crystal  system  method  remark  stable charge with the Fermi level at the VBM of amorphous InGaZnO4 [e]
an O vacancy with added NH near the interface of amorphous SiO2 on amorphous InGaZnO4 (model 2)  0.5 Å into the amorphous InGaZnO4 from interface 1  HSE06 hybrid DFT  one site in one model; shallow levels aren't counted; the passivant doesn't stay bonded at the defect; includes a wider rearrangement of the stack; a more oxidized form may be more stable; a charge that is stable in HSE06 wasn't tried in r2SCAN  6